DFT results

Formula; System; Theory; Remark; Optical dielectric constant along the a axis; ε∞ along b; Optical-frequency dielectric constant for E ∥ c
Zn-substituted perovskite SrHfO3 (1 Zn on Sr sites per 8 formula units); zero stress, Pm, pseudocubic a ≤ b ≤ c; PBEsol; the same calculation in PBEsol on the r2SCAN+rVV10 structure missed its lab check; 4.52; 4.44; 4.42
La/Sc co-doped CaTiO3 perovskite (1 La replacing Ca and 1 Sc replacing Ti per 8 f.u.); single stress-free SQS cell, P1, axes apc ≤ bpc ≤ cpc; PBEsol; the same calculation in PBEsol on the r2SCAN+rVV10 structure missed its lab check; 5.94; 5.92; 5.88
(110) rs-MgO/rs-ZnO SL; 3 and 1 cation planes in turn, stress-free, space group Pmmm, pseudocubic axes a ≤ b; PBEsol; the same calculation in PBEsol on the r2SCAN+rVV10 structure missed its lab check; 3.60; 3.60; 3.70
CaTiO3 perovskite, Ca site shared with 1 La and 1 K per 8 formula units; lowest arrangement found, stress-free, space group R3, pseudocubic axes a ≤ b ≤ c; LDA; the same calculation in PBEsol on the r2SCAN+rVV10 structure missed its lab check; 6.06; 6.06; 6.06
perovskite BaTiO3 with 2 Nd for Ba and 1 Ba vacancy in 8 formula units; lowest arrangement found, stress-free, space group P4mm, pseudocubic axes a ≤ b ≤ c; LDA; the same calculation in PBEsol on the r2SCAN+rVV10 structure missed its lab check; 6.56; 6.56; 6.18
Sc-doped BaZrO3 perovskite with 1 Sc on Zr sites and 1 interstitial hydrogen per 8 f.u.; most stable of the arrangements considered, mechanically free, symmetry Pm, pseudocubic a, b, c from shortest to longest; LDA; the same calculation in PBEsol on the r2SCAN+rVV10 structure missed its lab check; 4.87; 4.81; 4.93
RP-phase Sr4Ti3O10 co-doped with 2 La at the Sr site and 2 Sc at the Ti site per 2 f.u.; most stable configuration found, zero-stress relaxation, SG P1, axes a ≤ b as in the ideal Ruddlesden-Popper cell; PBEsol; "the same calculation in PBEsol on the r2SCAN+rVV10 structure missed its lab check; the Ruddlesden-Popper cell can't hold tilts that may lower it"; 5.26; 5.27; 5.14
rutile TiO2 supercell (16 formula units) containing 1 interstitial H plus 1 Nd substituting for Ti; lowest-energy config. found, stress = 0, SG P1, ideal rutile axes, a ≤ b; LDA; "the same calculation in PBEsol on the r2SCAN+rVV10 structure missed its lab check; the rutile cell is partly reconstructed; the rutile cell can't hold a distortion that may lower it"; 6.96; 6.95; 8.07
Sr/Zr co-doped BaTiO3 perovskite (1 Sr replacing Ba and 1 Zr replacing Ti per 8 f.u.); one stress-free SQS supercell, R3m symmetry, apc ≤ bpc ≤ cpc; PBEsol on r2SCAN+rVV10 geometries; this method missed its lab check; 5.71; 5.71; 5.71
(111)-oriented SrZrO3/BaZrO3 perovskite superlattice; 2/2 cation-plane sequence, zero-stress P-1 structure, pseudocubic axis convention a ≤ b ≤ c; LDA; the same calculation in PBEsol on the r2SCAN+rVV10 structure missed its lab check; 4.79; 4.81; 4.82
perovskite BaZrO3 with 2 Nb for Zr and 1 Ba vacancy in 8 formula units; lowest arrangement found, stress-free, space group R-3m, pseudocubic axes a ≤ b ≤ c; PBEsol on r2SCAN+rVV10 geometries; this method missed its lab check; 5.12; 5.12; 5.12
W/N co-substituted anatase TiO2 with 1 W on the Ti sublattice and 2 N on the O sublattice per 16 f.u.; lowest-energy configuration found, zero stress, space group Pm, axes of the ideal anatase cell with a ≤ b; PBEsol on r2SCAN+rVV10 geometries; this method missed its lab check; 6.97; 7.25; 6.47
Na/Nb co-doped CaTiO3 perovskite (2 Na replacing Ca and 2 Nb replacing Ti per 8 f.u.); single stress-free SQS cell, P1, axes apc ≤ bpc ≤ cpc; PBEsol; the same calculation in PBEsol on the r2SCAN+rVV10 structure missed its lab check; 6.01; 5.95; 5.77
(001)-oriented SrTiO3/SrHfO3 perovskite superlattice; 3/1 period, free-standing, monoclinic Pc, apc ≤ bpc; LDA; the same calculation in PBEsol on the r2SCAN+rVV10 structure missed its lab check; 5.71; 5.71; 5.74
anatase TiO2 co-doped with 3 P and 1 Li on Ti sites per 16 formula units; most favorable arrangement found, P1 symmetry, no external stress, a ≤ b in the ideal anatase frame; PBEsol on r2SCAN+rVV10 geometries; this method missed its lab check; 5.33; 5.18; 4.93
perovskite-structured RbNbO3; stress-free, space group Amm2, pseudocubic axes a ≤ b ≤ c; LDA; "the same calculation in PBEsol on the r2SCAN+rVV10 structure missed its lab check; the perovskite cell is probably only metastable; the structure is a saddle, not a minimum"; 6.21; 5.50; 5.50